DFT results

Pu2C3-type La2C3
functional: DFT (LDA)
density of states within about 0.4 eV of the Fermi level: 0.651 states/eV per atom

Ge5S4Se6 (P-3m1, #164), biaxially strained by +3.6% in the (0001) plane
functional: vdW-DF-C09
density of states within about 0.4 eV of the Fermi level: 0.336 states/eV per atom
energy relative to the unstrained cell: 16.09 meV/atom
mean in-plane stress, positive in tension: 2.944 GPa